Calculated properties

Compound	Space group	System	Theory	Remark	Result
IrCu3Al6	-	thin film exposing the (11-20) face, t ≈ 8 Å, outermost Al atoms replaced with Ga	r2SCAN meta-GGA	-	density of states within about 0.2 eV of the Fermi level 0.247 states/eV per atom
LiLa2FeO6	R-3	-	SCAN0	not the ground state	calculated widest gap near the Fermi level 3.162 eV; calculated gap between filled and empty levels 3.162 eV; largest spin moment on one atom 2.906 μB
Na2H4AlO4Cl	P4/nmm	neutral antisite sodium on the aluminum sublattice, 48 atoms per supercell, pure elements as reference	r2SCAN meta-GGA	-	formation energy 9.64 eV
Ti10Sn7(10-11) slab	P-31m	8.7-Å-thick slab	HSE06 hybrid DFT	-	density of states within about 0.2 eV of the Fermi level 0.594 states/eV per atom
In4Al3P6As	P1	neutral In vacancy (site 1 of 4), 28-atom cell, from the pure elements	DFT-LDA	doubtful: it includes the strain energy of another functional's geometry	formation energy 4.44 eV
CaGa4(0 1 0) slab	C2/m	9.1-Å-thick slab	GGA-PBEsol	-	calculated band gap 0.00 eV
Au3Sn2Bi(0 1 0) slab	P2_1/m	4.2-Å-thick slab	WC	doubtful: it includes the strain energy of another functional's geometry	surface energy 0.71 J/m2
SrLaRu2Ge2	P4mm	neutral antisite ruthenium on the lanthanum sublattice, 24-atom host supercell	PBEsol+DMFT	-	largest lasting moment of a d shell in the paramagnet 0.780 μB; largest instantaneous moment of a d shell 1.732 μB
Ag2CuAl2	R3m	neutral copper-site vacancy, 35 atoms per supercell, pure elements as reference	GGA-PBEsol	-	formation energy 0.84 eV
Mn5Si3-type Zr5Si3	-	substitutional molybdenum impurity at the zirconium site (8-fold site), on 1 of 20 sublattice sites	r2SCAN+SOC	-	substitution energy 0.55 eV
ScZrPtPd	-	thin film exposing the (110) face, t ≈ 9 Å, outermost Pd atoms replaced with Ag	r2SCAN meta-GGA	-	work function 3.81 eV
Sr3SeTeS	C2/m	-	DFT-LDA	doubtful: it includes the strain energy of another functional's geometry	formation energy -2.00 eV/atom